wurtzite GaN (No. 186), Fe substituting for Ga neighboring Zn substituting for Ga, charge 0, spin 2, about C1 symmetry, nucleus: Ga with 4 N at 1.94 to 1.97 Å, 3.2 Å from the atom with the most spin by HSE (remark: the isotropic part lacks core polarization) => principal ⁶⁹Ga hyperfine value (smallest in size) 21.7 MHz, principal ⁶⁹Ga hyperfine value (middle in size) 22.2 MHz, principal ⁶⁹Ga hyperfine value (largest in size) 27.4 MHz
β-Ga2O3 (No. 12), Ca substituting for Ga neighboring Zr substituting for Ga, charge +1, spin 1/2, on the Ga site with 6 O at a mean 2.00 Å and the Ga site with 6 O at a mean 2.00 Å, about C1 symmetry, nucleus: Ga with 6 O at 1.93 to 2.07 Å, 2.07 Å from the atom with the most spin by HSE (remark: the isotropic part lacks core polarization) => principal ⁶⁹Ga hyperfine value (smallest in size) -42.8 MHz, principal ⁶⁹Ga hyperfine value (middle in size) -43.8 MHz, principal ⁶⁹Ga hyperfine value (largest in size) -45.1 MHz